First-principles data

Formula  Theory  Remark  per-path rate constant for hopping along the foot of the step at 25 °C [s⁻¹]  per-path rate constant for hopping along the foot of the step at 100 °C [s⁻¹]  per-path rate constant for hopping along the foot of the step at 250 °C [s⁻¹]  per-path rate constant for hopping along the foot of the step at 400 °C [s⁻¹]
stepped Cu(100) with a single Cu adatom and a close-packed step having Co at every second edge position  transition-state theory on r2SCAN+rVV10 with PBEsol's prefactor  this method missed its lab check on barriers; the added element's arrangement is assumed  3.2e+06  5.3e+07  1.3e+09  7.7e+09